Calculated properties

F-terminated Si(111) with one F per top-layer Si atom, etch step F2(g) → F (on a further Si) + F (on its neighbour Si and a further Si), with the surface's Si-Si parted (the first reaction of F2 near the Si-Si back bond of (*Si)2SiF2; once the site has reacted with 1 F2), 1.15 nm² cell | transition-state theory on HSE06-D3(BJ)//r²SCAN+rVV10 (remark: r2SCAN+rVV10 missed its lab check on barriers; a lower path may exist; an adsorbed atom starts beneath the surface; another bond may react more easily) | common logarithm of the reaction frequency per free site in s⁻¹ at 25 °C, gas supplied at 1 Torr: -2.5 | common logarithm of the reaction frequency per free site in s⁻¹ at 250 °C, gas supplied at 1 Torr: 0.1 | common logarithm of the reaction frequency per free site in s⁻¹ at 600 °C, gas supplied at 1 Torr: 1.6
(100) surface of Si0.5Ge0.5 in the 2×1 reconstruction with one F at each end of every dimer, etch step (*Ge)(*GeF)(*Si)SiF + HF(g) → (*Ge)(*GeF)SiF2 + *SiH (HF breaking the Si-Si back bond), at the Si that starts bonded to F at 1.59, Si at 2.35, Ge at 2.39 and Ge at 2.47 Å, whose 2.35 Å bond breaks, 1.22 nm² cell | transition-state theory on HSE06-D3(BJ)//r²SCAN+rVV10 (remark: r2SCAN+rVV10 missed its lab check on barriers; one random arrangement of the alloy) | decadic logarithm of the barrier-crossing frequency per vacant site in s⁻¹ from the gas at 1 Torr and 25 °C: -18.1 | decadic logarithm of the barrier-crossing frequency per vacant site in s⁻¹ from the gas at 1 Torr and 250 °C: -9.1 | decadic logarithm of the barrier-crossing frequency per vacant site in s⁻¹ from the gas at 1 Torr and 600 °C: -4.3 | log10 k (k in s⁻¹, reaction from the adsorbed state, 25 °C): -15.4 | log10 k (k in s⁻¹, reaction from the adsorbed state, 250 °C): -3.4 | log10 k (k in s⁻¹, reaction from the adsorbed state, 600 °C): 3.0
amorphous SiO2 (4.1 OH/nm²), etch step (*O)3Si(OH) + HF(g) → (*O)2SiF(OH) + *OH (HF breaking the Si-O back bond, with a neighbouring group of the surface as the proton's relay), at a site where one Si atom starts bonded to O at 1.59, O at 1.61, O at 1.64, O at 1.65 Å, 1.45 nm² cell | transition-state theory on HSE06-D3(BJ)//r²SCAN+rVV10 (remark: r2SCAN+rVV10 missed its lab check on barriers; one patch of a glass that a learned potential made; one site of one small amorphous model; the surface is metastable, as it has a lower form) | common logarithm of the reaction frequency per free site in s⁻¹ at 250 °C, gas supplied at 1 Torr: -2.4 | common logarithm of the reaction frequency per free site in s⁻¹ at 600 °C, gas supplied at 1 Torr: -0.6 | log10 of the surface reaction rate constant in s⁻¹ at 25 °C, from the adsorbed state: -7.8 | log10 of the surface reaction rate constant in s⁻¹ at 250 °C, from the adsorbed state: 0.6 | log10 of the surface reaction rate constant in s⁻¹ at 600 °C, from the adsorbed state: 5.0
In0.25Ga0.75N(0001) with H background coverage around the reaction site, reaction NH3(g) + CH3* → NH2* + CH4(g) (exchange with a surface group; the molecule's H atom bonds to the surface group's C atom, and the rest of the molecule stays on the surface) at a surface Ga atom, H on three top atoms in four, a neighbouring Ga bears H, 1.11 nm² cell | transition-state theory on rev-vdW-DF2//r²SCAN+rVV10 (remark: not checked against measurements; one random arrangement of the alloy) | log10 of the number of barrier crossings per second per free site from the gas at 1 Torr, 700 °C: 2.7 | log10 of the number of barrier crossings per second per free site from the gas at 1 Torr, 900 °C: 2.7 | log10 of the number of barrier crossings per second per free site from the gas at 1 Torr, 1100 °C: 2.7 | log10 of the surface reaction rate constant in s⁻¹, starting from the adsorbed state, at 700 °C: 6.1 | log10 of the surface reaction rate constant in s⁻¹, starting from the adsorbed state, at 900 °C: 7.2 | log10 of the surface reaction rate constant in s⁻¹, starting from the adsorbed state, at 1100 °C: 8.0
Ge(100)-(2×1), with one Cl on each dimer atom, etch step (*Ge)2(*GeCl)GeCl + MeOH(g) → (*Ge)2(*GeCl)Ge(OCH3) + HCl(g) (MeOH replacing Cl), 1.28 nm² cell | transition-state theory on RPBE//r²SCAN+rVV10 (remark: r2SCAN+rVV10 missed its lab check on barriers; the products lie above the transition state; the saddle may be that of another motion) | decadic logarithm of the barrier-crossing frequency per vacant site in s⁻¹ from the gas at 1 Torr and 25 °C: -15.8 | decadic logarithm of the barrier-crossing frequency per vacant site in s⁻¹ from the gas at 1 Torr and 250 °C: -8.5 | decadic logarithm of the barrier-crossing frequency per vacant site in s⁻¹ from the gas at 1 Torr and 600 °C: -4.5
H-covered In0.5Ga0.5P(001), 2×2 reconstructed, reaction In(CH3)3(g) + H* → In(CH3)2* + CH4(g) (exchange with a surface group; the molecule's C atom bonds to the surface group's H atom, and the rest of the molecule stays on the surface) at a surface P atom, one H on each dimer, 1.28 nm² cell | transition-state theory on r²SCAN+rVV10 (remark: not checked against measurements; one random arrangement of the alloy) | log10 of the number of barrier crossings per second per free site from the gas at 1 Torr, 400 °C: 1.5 | log10 of the number of barrier crossings per second per free site from the gas at 1 Torr, 550 °C: 1.3 | log10 of the number of barrier crossings per second per free site from the gas at 1 Torr, 700 °C: 1.2 | log10 of the surface reaction rate constant in s⁻¹, starting from the adsorbed state, at 400 °C: 6.7 | log10 of the surface reaction rate constant in s⁻¹, starting from the adsorbed state, at 550 °C: 7.8 | log10 of the surface reaction rate constant in s⁻¹, starting from the adsorbed state, at 700 °C: 8.5
fluorinated m-HfO2(-111) with 18.3 F/nm², ligand transfer F* + AlCl(CH3)2 → CH3* + AlFCl(CH3), which hands CH3 to a top Hf atom (originally bonded to 5 F and 3 O; already with 1 CH3 in place of as many F), 1.31 nm² cell | transition-state theory on RPBE//r²SCAN+rVV10 (remark: r2SCAN+rVV10 missed its lab check on barriers; a higher saddle may lie on the way; a lower path may exist; a surface atom is also pulled from its site; the barrier may be largely the molecule's release from another site; the products lie above the transition state; the starting surface has a lower form; the surface is metastable, as it has a lower form; this method's largest rise lies between other states) | common logarithm of the reaction frequency per free site in s⁻¹ at 250 °C, gas supplied at 1 Torr: -2.5 | common logarithm of the reaction frequency per free site in s⁻¹ at 350 °C, gas supplied at 1 Torr: -2.2
β-Si3N4(0001) with 6.0 NH2 and 6.0 NH per nm², reaction N-AlMeCl* + NH3 → N-AlCl(NH2)* + CH4 (co-reactant's ligand exchange; following N-H* + AlMe2Cl → N-AlMeCl* + CH4; the grafted Al is bonded to one N and two NH2 of the surface), 1.50 nm² cell | transition-state theory on rev-vdW-DF2//r²SCAN+rVV10 (remark: r2SCAN+rVV10 missed its lab check on barriers) | log10 of the number of barrier crossings per second per free site from the gas at 1 Torr, 100 °C: -9.5 | log10 of the number of barrier crossings per second per free site from the gas at 1 Torr, 200 °C: -6.7 | log10 of the number of barrier crossings per second per free site from the gas at 1 Torr, 300 °C: -4.9 | log10 of the number of barrier crossings per second per free site from the gas at 1 Torr, 400 °C: -3.6 | log10 of the surface reaction rate constant in s⁻¹, starting from the adsorbed state, at 100 °C: -4.3 | log10 of the surface reaction rate constant in s⁻¹, starting from the adsorbed state, at 200 °C: -0.7